Calculated properties

PBEsol gives PbNb8 (space group I4/mmm, #139) a volume of 18.2 Å^3/atom.

GAM gives ZnMg3CsPAs2 (space group Pmm2, #25) (under biaxial strain of -1% in the (010) plane) an electron effective mass m* of 0.22 mₑ.

PBEsol+D3(BJ) gives Al5GaInP7 (space group R3m, #160) a formation energy from the elements of -0.42 eV/atom.

MS2 gives Ag4YBa (space group F-43m, #216) (remark: doubtful: it includes the strain energy of another functional's geometry) a formation energy from the elements of -0.08 eV/atom.

PET-MAD-S 1.6 (machine-learned potential) predicts that In5AgLa (space group P4/mmm, #123) (remark: without LO-TO splitting) has an ω_max(Γ) of 146 cm^-1.

PBEsol predicts that PdNi3Co4 (space group P2/m, #10) has an average nearest-neighbor distance at the 12-coordinate Pd site of 2.529 Å.

MACE-MPA-0 (machine-learned potential) predicts that Ir6CoRu (space group P4/mmm, #123) (under an applied pressure of 2.5 GPa) has a volume of 13.9 Å^3/atom.

rSCAN gives La2CaGeO6 (space group R-3, #148) (remark: doubtful: it includes the strain energy of another functional's geometry) a formation energy from the elements of -3.17 eV/atom.

MGGAC gives BiInNa2I6 (space group R3, #146) a hole effective mass (harmonic mean over directions) of 0.480 mₑ.

BLYP+D3 gives SrBi2O4 (space group C2/m) (-3% biaxial strain in the (100) plane, other dimensions held) a hole effective mass (harmonic mean over directions) of 1.657 mₑ.

r2SCAN predicts that TaNbMn2Ni4 (space group P4/mmm) (-0.5% uniaxial strain along [001]) has a volume of 12.7 Å^3/atom.

r²SCAN+rVV10 gives Ag2MgGeSe4 (space group C2, #5) an optical transition energy (median) of 4.767 eV.

r2SCAN predicts that Ti3Co7 (space group C2/m) has a N(E) within ~0.2 eV of EF of 0.837 states/eV per atom.

r²SCAN+D3(BJ) gives C2INO (space group P-1) a formation energy from the elements of 0.04 eV/atom.

PBEsol gives Ir3Al (space group I4/mcm) (+2% biaxial strain in the (001) plane) a N(E) within ~0.2 eV of EF of 0.828 states/eV per atom, a strain energy of 13.34 meV per atom and an average of the two in-plane principal stresses (tension taken as positive) of 7.230 GPa.

LDA gives ScSb3Se4Te2 (space group Cm, #8) (-2% [010] uniaxial strain) an electron effective mass m* of 0.29 mₑ.